Simulation summary

Al₂Ru (Fddd, No. 70), antimony substituting for ruthenium, 1 out of 8 / SevenNet-0 (machine-learned potential) / substitution energy: 3.43 eV
In₅Sr (P6/mmm, No. 191), neutral strontium on the indium site (14-fold site), 36-atom simulation cell, Sr-rich chemical potentials / DFT-PBEsol (remark: doubtful) / formation energy E_f: -1.39 eV
Zn₄CdMg₃S₈ (Cm, No. 8), antimony substituting for magnesium (site 2 of 3), 1 out of 6 / rev-vdW-DF2 (remark: doubtful: the moment doesn't fit the electron count, so bands are partly filled on this k-mesh) / net magnetic moment of the simulation cell (spin only): 0.778 μ_B / largest single-site spin moment (m_max): 0.217 μ_B
GaRh₃ (Pm3̄m, No. 221), (111) face, slab thickness = 8.8 Å / DFT (LDA) / average DOS within approximately ±0.2 eV of the Fermi level: 1.191 states/eV per atom
Sn₂NbS₆, 2D sheet / HSEsol+SOC / work function φ: 6.21 eV
Ga₂BaGe₂ (P3̄m1, No. 164), (101̄1) face, slab thickness = 13.4 Å / DFT-r2SCAN / surface formation energy: 0.38 J/m²
Al₅Ga₂As₇ (R3m, No. 160), neutral aluminum on the gallium site (site 1 of 2), supercell of 42 atoms / evGW0@PBEsol / computed widest gap in the density of states around E_F: 1.689 eV / computed energy gap between occupied and unoccupied states: 1.689 eV
VCu₃S₄ (I4̄2m, No. 121), neutral copper monovacancy (site 1 of 2), supercell of 32 atoms / revTPSS / computed energy gap between occupied and unoccupied states: 0.000 eV
Sc6RhAs2 (P-62m) / TM / average DOS within approximately ±0.2 eV of the Fermi level: 1.342 states/eV per atom
MnCu₂SiS₄ (I4̄2m, No. 121), indium substituting for silicon, 1 out of 5 / DFT (LDA) / net magnetic moment of the simulation cell (spin only): 24 μ_B / largest single-site spin moment (m_max): 4.594 μ_B
PdCo₂Si₂ (P4/mbm, No. 127), (100) face, slab thickness = 13.2 Å / DFT (LDA) / average DOS within approximately ±0.2 eV of the Fermi level: 0.666 states/eV per atom
LaCaS₂ (P4/mmm, No. 123) / r2SCAN+SOC / E_f: -2.42 eV/atom
A15 Mo₃Si / TM / average DOS within approximately ±0.4 eV of the Fermi level: 0.490 states/eV per atom
LiF₂H (R3̄m, No. 166), oxygen substituting for fluorine, 1 out of 16 / DFT-r2SCAN (remark: doubtful: two programs disagree under PBEsol) / largest single-site spin moment (m_max): 0.736 μ_B
MgBeSe2 (I-42d) / DFT-PBEsol / bulk modulus: 62 GPa
Ta₂Hf₂C₃N (Pmmm, No. 47), neutral tantalum monovacancy, 32-site supercell, all Δμ = 0 relative to the elemental phases / r2SCAN+SOC (remark: doubtful: it includes the strain energy of another functional's geometry) / formation energy E_f: 3.74 eV
Bi₃SbSTe₅ (Cm, No. 8), neutral interstitial copper, 30-site supercell, all Δμ = 0 relative to the elemental phases / SCAN+rVV10 (remark: doubtful: it includes the strain energy of another functional's geometry) / formation energy E_f: 0.80 eV
Ni₄PdCo (P4mm, No. 99) / DFT-r2SCAN / transverse elastic wave velocity in the polycrystal: 3.088 km s⁻¹ / Debye temperature from elastic constants: 456.8 K
La2Sb (Pnma), (110) surface, 8.1 Å film / DFT (LDA) / computed band-gap energy: 0.00 eV; vs measured: bulk La2Sb (I4/mmm): band gap 0 eV (a metal, no gap)
Pt₄Mo (I4/m, No. 87), (100) face, slab thickness = 15.5 Å / DFT-r2SCAN / surface formation energy: 2.59 J/m²
Au₄Mo (I4/m, No. 87) / DFT-PBEsol / atomic volume: 16.6 Å³/atom
CrCoAs₂ (Pmn2₁, No. 31), (100) face, slab thickness = 3.5 Å / DFT-r2SCAN / computed band-gap energy: 0.00 eV
ReLaK₂N₄ (I4̄, No. 82) / PET-OMat-S (machine-learned potential) (remark: doubtful: it relaxed to a cell whose proportions differ from the given one's by over 8%) / min. optical phonon freq. at Γ (imag. as negative): 64.63 cm^-1
Cu₂Ni₇La₃ (C2/m, No. 12), (100) face, slab thickness = 4.1 Å / DFT-HSE06 / computed band-gap energy: 0.00 eV